Calculated properties

Calculations on PdAu2Cu3Sn2 (Pm) with DFT (PBE) yield a mean Au-site bond distance (CN = 12) of 2.901 Å. Calculations on Ag₂Cu₃AuSn₂ (No. 6) with DFT (LDA) yield a mean Au-site bond distance (CN = 12) of 2.805 Å.